Compound & Space group & System & Functional & Remark & Result \\
\hline
ZnSnAs2 & P-42c & - & r²SCAN+rVV10 & - & B$_0$ 65 GPa \\
SrMg2N2 & P63/mmc & - & HSE06 & - & calculated minimum vertical gap between the valence and conduction bands 2.58 eV; calculated density 3.84 g/cc; energy relative to the most stable decomposition products 23 meV atom⁻¹ \\
kotulskite (palladium monotelluride) & - & (21$\bar{3}$0)-oriented surface & r²SCAN & - & electron work function 4.9 eV \\
(OF$_2$)(PF$_5$) & P2$_1$ & - & r²SCAN+rVV10 & - & formation enthalpy -1.9 eV per atom \\
Ag$_2$MgGeS$_4$ & I$\bar{4}$2m & - & r²SCAN, averaged at 300 K, over all directions & - & avg. m$_h$* 1.31 m₀ \\
Na$_4$CaBi$_2$(102) slab & I$\bar{4}$2d & - & r²SCAN+rVV10 & - & ionization potential (IP) 3.4 eV \\
SiS$_2$F$_{12}$ & R$\bar{3}$ & - & HSE06+D3 & - & volume 14 Å^3/atom \\
NaY$_2$S$_3$ & P6$_3$/mmc & - & r²SCAN & - & calculated density 3.68 g/cc; energy relative to the most stable decomposition products 66 meV atom⁻¹; cohesive energy per atom 5.15 eV per atom; DOS at the Fermi level 0.33 per eV per atom \\
Li2PdO2 & Immm & - & GGA-PBEsol & - & modulus of elasticity in shear 47 GPa; Young's modulus 121 GPa \\
CaMnNI & Pmmn & - & r²SCAN & - & volume 22 Å^3/atom \\
Mn$_3$GeO$_8$ & C2/m & - & Boltzmann equation in r²SCAN & without scattering by spins & anisotropy factor κ$_{lat}$(max)/κ$_{lat}$(min) at T = 300 K from the BTE with the r2SCAN meta-GGA 1.64; lowest principal lattice thermal conductivity at 300 K from the phonon Boltzmann equation with r2SCAN force constants 32.57 W m-1 K-1; average lattice thermal conductivity at 300 K (r2SCAN) 41.0 W m-1 K-1 \\
NaSbTeO$_6$ & P4$_2$nm & - & r²SCAN+rVV10 & - & calculated E$_{gap}$ 1.3 eV \\
CuAl$_3$Sb$_2$Te$_2$ & P$\bar{4}$m2 & - & r²SCAN & - & modulus of elasticity in shear 30 GPa; Young's modulus 75 GPa \\
Nb(BO$_3$)(TeO$_3$) & P3 & - & a fit to the RPA's screening (on r²SCAN's bands) & - & range-separation parameter μ 1.36 Å⁻¹ \\
Tl2Ta2SiBAsO12 & P212121 & - & HSE06 & - & calculated minimum vertical gap between the valence and conduction bands 5.28 eV; calculated E$_g$^SOC 5.12 eV \\
BaSr$_3$Hf$_4$Ge$_4$O$_{20}$ & P2 & - & HSE06 & - & calculated E$_{gap}$ 5.4 eV \\